Calculated properties

revTPSS predicts that tetragonal NaLiBeGeSe₄ (I4̄) (+1% uniaxial strain along [001]) has an electron effective mass m* of 0.69 m₀.
GLLB-SC predicts that spinel CdAl₂O₄ (Fd3̄m) (at 4 GPa) has an electron effective mass m* of 0.38 m₀.
DFT-PBEsol predicts that monoclinic ScAg₃As₂O₈ (C2/m) (+2.4% biaxial strain in the (100) plane, other dimensions held) has an electron effective mass m* of 0.36 m₀.
mBJ gives monoclinic FrAg₂CuSe₂ (C2/m) an electron effective mass m* of 0.54 m₀.
DFT (LDA) predicts that monoclinic Ge₄SeTe₃ (Pm) (+1.6% uniaxial strain along [100]) (remark: doubtful: the gap is so narrow that the bands may be inverted) has an electron effective mass m* of 0.35 m₀.
DFT-PBEsol gives orthorhombic Cs₂Ca₂H₂Cl₃F (Cmme) an electron effective mass m* of 0.58 m₀.
DFT-r2SCAN gives orthorhombic LiGaSnSe₄ (Aem2) an electron effective mass m* of 0.23 m₀.
rVV10 gives monoclinic C₃H₅AuFN (P2₁/m) an electron effective mass m* of 1.66 m₀.
DFT-PBEsol predicts that Ca3V2O8 (C2/m) (-2.25% uniaxial strain along [010]) has an electron effective mass m* of 1.88 m₀.
DFT-HSE06 gives triclinic C₁₀H₁₄O₄Pd (P1̄) (remark: doubtful) an electron effective mass m* of 4.66 m₀.
r2SCAN+D3(BJ)-ATM predicts that triclinic C₄H₁₀N₄S₂ (P1̄) (at 4 GPa) (remark: doubtful) has an electron effective mass m* of 2.19 m₀.
mBEEF predicts that trigonal NaLi₂AcP₂ (P3̄m1) has an electron effective mass m* of 0.53 m₀.